- Mg3CdZn2O6 (P3m1), Ni(Zn) (site 1 of 2), 1-in-6 replacement: RPBE (remark: doubtful: the moment doesn't fit the electron count, so bands are partly filled on this k-mesh) net spin magnetisation per cell 2.125 μ_B, maximum atom-resolved spin moment 1.502 μ_B
- beta-Si3N4 (P63/m), C substituting for N (site 2 of 2), 12.5% C: GGA-PBE (remark: doubtful) net spin magnetisation per cell 0.111 μ_B, maximum atom-resolved spin moment 0.044 μ_B
- 2H β-GaSe, Zn(Ga), 1-in-16 replacement: LDA (remark: doubtful) net spin magnetisation per cell 0.268 μ_B, maximum atom-resolved spin moment 0.035 μ_B
- Ag2PbO2 (C2/c), N(O), 25% N-doped: PW91 (remark: doubtful: the moment doesn't fit the electron count, so bands are partly filled on this k-mesh) net spin magnetisation per cell 0.811 μ_B, maximum atom-resolved spin moment 0.389 μ_B
- MgHfSi2O7 (C2), B(Si), 1-in-6 replacement: GGA-PBE net spin magnetisation per cell 1 μ_B, maximum atom-resolved spin moment 0.377 μ_B
- TaNbO5 (Pmc21), N(O) (next to 1 Nb and 2 Ta), 1-in-20 replacement: GGA-PBEsol net spin magnetisation per cell 1 μ_B, maximum atom-resolved spin moment 0.453 μ_B
- Mg2TiGeO6 (R3), Bi substituting for Ge, 1 in 4: GGA-PBE net spin magnetisation per cell 0.998 μ_B, maximum atom-resolved spin moment 0.161 μ_B
- In3As2Sb (I-4m2), Ge(Sb), 1-in-5 replacement: revPBE (remark: doubtful) net spin magnetisation per cell 0.347 μ_B, maximum atom-resolved spin moment 0.072 μ_B
- CsCuO2 (Cmcm), Zn(Cu), 12.5% Zn-doped: PBEsol+U net spin magnetisation per cell 1 μ_B, maximum atom-resolved spin moment 0.224 μ_B
- ordered ZrS1.5Se0.5 (P3m1), Sb(S) (site 1 of 3), 1-in-12 replacement: PBE+D3(BJ) (remark: doubtful) net spin magnetisation per cell 0.436 μ_B, maximum atom-resolved spin moment 0.084 μ_B
- Co3Sn2S2 (R-3m), neutral V(S), cell size N_atoms = 28: GGA-PBEsol (remark: doubtful) net spin magnetisation per cell 3.999 μ_B
- zinc-blende InAs, Mg(In), 25% Mg-doped: WC (remark: doubtful: a missing or small moment may come from starting with too little spin, or none) net spin magnetisation per cell 0.000 μ_B, maximum atom-resolved spin moment 0.000 μ_B
- Mg3Zn4S6Se (P1), neutral V(Mg) (site 1 of 3), cell size N_atoms = 28: GGA-PBEsol (remark: doubtful: the moment doesn't fit the electron count, so bands are partly filled on this k-mesh) net spin magnetisation per cell 1.1 μ_B, maximum atom-resolved spin moment 0.183 μ_B
- paramelaconite (Cu4O3), neutral O(i), cell size N_atoms = 28: GGA-PBE (remark: doubtful) net spin magnetisation per cell 3.697 μ_B
- MgGeO3 (Cm), Ga substituting for Ge (6-fold site), 25% Ga: GGA-PBEsol (remark: doubtful) net spin magnetisation per cell 0.107 μ_B, maximum atom-resolved spin moment 0.365 μ_B
- CrBO3 (R-3c), N substituting for O, 1 in 24: GGA-PBEsol net spin magnetisation per cell 23 μ_B, maximum atom-resolved spin moment 2.312 μ_B
- LiSi2N3 (Cmc21), neutral H(i), cell size N_atoms = 36: r²SCAN net spin magnetisation per cell 1 μ_B, maximum atom-resolved spin moment 0.058 μ_B
- Ga4Se3S (P3m1), neutral Ga vacancy (site 4 of 4), 32-atom cell: LDA (remark: doubtful: the moment doesn't fit the electron count, so bands are partly filled on this k-mesh) net spin magnetisation per cell 0.545 μ_B, maximum atom-resolved spin moment 0.070 μ_B
- VSnSe4 (P2/m), Br(Se) (next to 2 Sn and 1 V), 25% Br-doped: LDA (remark: doubtful) net spin magnetisation per cell 0.000 μ_B, maximum atom-resolved spin moment 0.000 μ_B, DOS spin polarization near EF 31.76 %
- Sn3S5Se (P3m1), As(S) (site 5 of 5), 1-in-20 replacement: r2SCAN+rVV10 net spin magnetisation per cell 1 μ_B, maximum atom-resolved spin moment 0.257 μ_B
- ordered In0.5Ga0.5N (P3m1), neutral V(In) (site 1 of 3), cell size N_atoms = 36: PBE+D3(BJ) net spin magnetisation per cell 2.999 μ_B, maximum atom-resolved spin moment 0.695 μ_B
- Si (P-3m1), neutral Si vacancy, 36-atom cell: GGA-PBE (remark: doubtful) net spin magnetisation per cell 0.500 μ_B, maximum atom-resolved spin moment 0.101 μ_B
- ordered Hf0.25Zr0.75O2 (Amm2), neutral Li(i), cell size N_atoms = 24: GGA-PBE net spin magnetisation per cell 0.969 μ_B, maximum atom-resolved spin moment 0.165 μ_B
- KNiPS4 (P42/mnm), neutral V(Ni) (site 2 of 2), cell size N_atoms = 28: r²SCAN net spin magnetisation per cell 2.001 μ_B, maximum atom-resolved spin moment 0.505 μ_B